First-principles data

formula & space group & theory & result \\
\hline
PTeO3F3 & Cc & r²SCAN & density 3.73 g/cm³; energy above competing phases -3 meV/atom; cohesive energy 4.25 eV/atom \\
BaCuSn & P6$_{3}$/mmc & PBE & volume 30.6 Å³ per atom \\